DFT results

Within DFT (LDA), trigonal C3Ge2Si (space group P3m1) is found to have an energy of formation of 0.3 eV per atom. tetragonal ruthenium cobalt iridium silicide (RuCoIrSi6) (space group I4mm) was studied in DFT-PBEsol (remark: doubtful: it includes the strain energy of another functional's geometry), where its energy of formation equals -0.4 eV per atom. Within DFT-r2SCAN, orthorhombic lithium magnesium nickel fluoride (Li2MgNiF7) (space group Imma) is found to have a largest spin moment on one atom of 0.910 μB. cubic potassium germanium iodide was studied in DFT-r2SCAN, where its lattice constant a equals 5.889 Å, its density equals 4.004 g/cm³ and its mean distance to the nearest neighbour equals 3.188 Å. Within MACE-MPA-0 (machine-learned potential), La3BiO4Cl4 (space group I4mm) (remark: without LO-TO splitting) is found to have a top optical phonon of 496 cm⁻¹. Within DFT-PBEsol, trigonal indium gallium aluminum nitride (In3GaAl2N6) (space group P3m1) (-3% strain applied along the [0001] axis) is found to have a lattice constant a of 3.361 Å, a lattice constant c of 15.85 Å, a density of 5.915 g/cm³, a mean distance to the nearest neighbour of 1.979 Å, a shortest distance from Ga to its first shell of neighbours of 1.930 Å and a longest distance from Ga to its first shell of neighbours of 2.011 Å. Sc2InGa2N5 (space group R-3m) (+1.5% biaxial strain in the (0001) plane) was studied in PET-MAD-S 1.6 (machine-learned potential), where its volume equals 11 Å³ per atom. Within DFT-PBEsol, tetragonal sodium tantalum niobium oxide (Na2TaNbO6) (space group P4/mmm) ([001]–[100] shear strain: +2.25%) (remark: doubtful) is found to have a hole mass (harmonic mean over directions) of 1.642 m_e.